DFT results

Crystal & Case & Theory & Direction-averaged hole mass mh (harmonic mean) [m₀] \\
\hline
BiSb5Se3Te6 & isolated sheet & revPBE+D3(BJ) & 0.390 \\